| formula | symmetry | case | method | remark | result |
|---|---|---|---|---|---|
| ZnMg3O4 | Pm-3m, cubic | - | GGA-PBEsol | - | shear modulus (VRH average) 111.5 GPa; Young's modulus (Voigt–Reuss–Hill average) 273.8 GPa; second-order elastic constant C11 288.4 GPa; second-order elastic constant C12 107.6 GPa; second-order elastic constant C44 128.3 GPa |
| Cd4S3Se | P-43m | - | WC | - | computed band gap 0.70 eV |
| Co6TaTi | P4/mmm, tetragonal | - | GGA-PBE | - | formation energy from the elements -0.22 eV per atom |
| Sn3As5 | R3m, rhombohedral | at 1 GPa | r²SCAN | - | average volume per atom 23.4 A^3/atom |
| Hf3ZrCN3 | Pm | - | GGA-PBEsol | - | formation energy from the elements -1.67 eV per atom |
| Sr2K2Si2O7 | P-3, trigonal | - | GGA-PBE | - | computed band gap 3.19 eV |
| Cr2Br5 | C2/c | - | WC | - | max. atomic spin moment ms 3.411 μB |
| Cu2La | P6/mmm, hexagonal | at 1 GPa | GGA-PBEsol | without LO-TO splitting | ω_max(Γ) 214 1/cm |
| ZnMg2Cl6 | C2/m, monoclinic | -1% biaxial strain in the (001) plane | PBE+D3(BJ) | - | a-axis lattice constant 6.159 Å; b-axis length 10.67 Å; c-axis length 6.231 Å; mass density 2.806 g/cm³; mean NN distance 2.472 Å; distance from chlorine to the closest atom in its first coordination shell 2.466 Å |
| HfZr3O8 | Amm2 | -2% biaxial strain in the (001) plane | SevenNet-0 (machine-learned potential) | - | strain energy 14.88 meV per atom; average in-plane normal stress (+ tensile, − compressive) -10.34 GPa |
| Ti4CN3 | Pmmm, orthorhombic | +4.5% biaxial strain in the (001) plane | GFN1-xTB (tight binding) | - | average volume per atom 9.9 A^3/atom |
| MnSnNBi | P3m1, trigonal | - | MACE-MPA-0 (machine-learned potential) | not the ground state; doubtful: it relaxed to a cell whose proportions differ from the given one's by over 8% | lowest optical phonon frequency at Γ (imaginary shown as negative) 42.33 1/cm |